[HSE06] MoPO4 (Pnma): theoretical minimum direct band gap = 3.03 eV
[r2SCAN+rVV10] ScTaO3S (P-1): theoretical minimum direct band gap = 2.57 eV
[r2SCAN+U+rVV10] CrRuSbO7 (P1): theoretical minimum direct band gap = 0.46 eV
[HSE06] magnesium silicide (Fm-3m): theoretical minimum direct band gap = 2.57 eV [measured: smallest direct gap = 2.17 eV]
[HSE06] VSiSe3 (R-3): theoretical minimum direct band gap = 1.80 eV
[r2SCAN+U] trivanadium pentoxide (P2/c): theoretical minimum direct band gap = 0.62 eV [measured: optical gap = 0.62 eV (semiconducting low-temperature phase, single crystal, 296 K, direct-transition plot, approximate, reflectance)]
[r2SCAN] LuAl3O6 (Pca21): theoretical minimum direct band gap = 5.08 eV
[r2SCAN+U] SrMnGa2O6 (P2_1/c): theoretical minimum direct band gap = 2.38 eV